DFT results

Within PBE, trigonal CdSnN2 (P3m1) (on the lattice of ZnSnN2) is found to have an average nearest-neighbour interatomic distance of 2.025 angstrom and an avg. NN distance at the Cd site (4 neighbors) of 2.129 angstrom.
InGaN2 (P3m1) (+3% uniaxial strain along [11-20], other dimensions held) was studied in PBE, where its average nearest-neighbour interatomic distance equals 2.041 angstrom, its shortest Ga–neighbor distance in the first coordination shell equals 1.959 angstrom and its largest Ga–ligand distance in the first coordination shell equals 2.088 angstrom.
YAl2N3 (P21/m) (on the lattice of YSc2N3) was studied in r2SCAN, where its average nearest-neighbour interatomic distance equals 1.934 angstrom and its avg. NN distance at the Al site (6 neighbors) equals 2.195 angstrom.
Within rev-vdW-DF2, tetragonal CoFeSe2 (P-4m2) (on the lattice of MnFeSe2) (remark: doubtful) is found to have an average nearest-neighbour interatomic distance of 2.292 angstrom and an avg. NN distance at the Co site (8 neighbors) of 2.398 angstrom.
Within r2SCAN, hexagonal CoNi (P6_3/mmc) (on the lattice of CoCu) is found to have an average nearest-neighbour interatomic distance of 2.475 angstrom and an avg. NN distance at the Ni site (12 neighbors) of 2.517 angstrom.
Within r2SCAN, a 2D sheet of TiPt2S2Se4 (+2% uniaxial strain along a shortest lattice vector, other dimensions held) is found to have an average nearest-neighbour interatomic distance of 2.447 angstrom, a thickness between the outermost atoms of 3.095 angstrom, a shortest Se–neighbor distance in the first coordination shell of 2.474 angstrom and a largest Se–ligand distance in the first coordination shell of 2.650 angstrom.
monoclinic CuAlW2O8 (P2) (on the lattice of CuGaW2O8) was studied in PBEsol, where its average nearest-neighbour interatomic distance equals 1.889 angstrom and its avg. NN distance at the Al site (6 neighbors) equals 1.948 angstrom.
Within PBE, B2 AgMg (Pm-3m) (on the lattice of AgCd) is found to have an average nearest-neighbour interatomic distance of 2.938 angstrom and an avg. NN distance at the Mg site (8 neighbors) of 2.938 angstrom.
Within PBEsol, 2H-CuInO2 (P6_3/mmc) (+3% uniaxial strain along [0001], other dimensions held) is found to have an average nearest-neighbour interatomic distance of 1.950 angstrom, a shortest O–neighbor distance in the first coordination shell of 1.863 angstrom and a largest O–ligand distance in the first coordination shell of 1.863 angstrom.
monoclinic BaH2Cu3V2O10 (C2/m) (+2% biaxial strain in the (010) plane, other dimensions held) was studied in PBEsol, where its average nearest-neighbour interatomic distance equals 1.643 angstrom, its shortest Cu–neighbor distance in the first coordination shell equals 1.908 angstrom and its largest Cu–ligand distance in the first coordination shell equals 1.990 angstrom.
Within PBE+D3(BJ), trigonal WVS3Te (P3m1) (on the lattice of WMoS3Te) is found to have an average nearest-neighbour interatomic distance of 2.438 angstrom and an avg. NN distance at the V site (6 neighbors) of 2.373 angstrom.
A 2D sheet of ordered Sn0.75Ge0.25S0.25Se0.5Te0.25 (on the lattice of Pb3GeSSe2Te) was studied in PBE, where its average nearest-neighbour interatomic distance equals 2.667 angstrom, its thickness between the outermost atoms equals 3.070 angstrom and its avg. NN distance at the Sn site (5 neighbors) equals 3.044 angstrom.
fct FePt (+1% biaxial strain in the (001) plane, other dimensions held) was studied in LDA, where its average nearest-neighbour interatomic distance equals 2.648 angstrom, its shortest Fe–neighbor distance in the first coordination shell equals 2.648 angstrom and its largest Fe–ligand distance in the first coordination shell equals 2.687 angstrom.
Within PBEsol, tetragonal ScBa2BiO6 (P4/mmm) (+4.5% biaxial strain in the (001) plane, other dimensions held) is found to have an average nearest-neighbour interatomic distance of 2.300 angstrom, a shortest O–neighbor distance in the first coordination shell of 2.083 angstrom and a largest O–ligand distance in the first coordination shell of 2.200 angstrom.
tetragonal ordered ZnSe0.5Te0.5 (P-4m2) (+1% biaxial strain in the (100) plane, other dimensions held) was studied in PBEsol, where its average nearest-neighbour interatomic distance equals 2.520 angstrom, its shortest Te–neighbor distance in the first coordination shell equals 2.614 angstrom and its largest Te–ligand distance in the first coordination shell equals 2.619 angstrom.
tetragonal Na3Hg (I4/mmm) (on the lattice of Ce3Hg) was studied in PBEsol, where its average nearest-neighbour interatomic distance equals 3.246 angstrom and its avg. NN distance at the Na site (12 neighbors) equals 3.272 angstrom.